{"formula": "a shorted capacitor of tetragonal (P4mm) PbZr0.5Ti0.5O3 (001) between Ag(001) electrodes", "case": "16 cation planes thick, ending in (Zr,Ti)O2 below and PbO above, ordered alloy, fcc Ag strained to fit the film, single domain, polarized toward the top interface", "xc": "r²SCAN+rVV10", "remark": "not checked against measurements", "ratio of the out-of-plane polarization in the middle of the film to that of the bulk [%]": 94}
{"formula": "shorted metal-ferroelectric-metal structure of Pca2_1 Hf0.5Zr0.5O2(001) with Mo(110) as top and bottom electrodes", "case": "8 cation planes thick, ordered alloy, bcc Mo strained to fit the film, abrupt single-domain model, polarization counted from cubic fluorite, with Pt in place of the metal of the electrode's first plane at its top interface, polarized toward the top interface", "xc": "r²SCAN+rVV10", "remark": "not checked against measurements; an electrode reconstructed", "ratio of the out-of-plane polarization in the middle of the film to that of the bulk [%]": 123}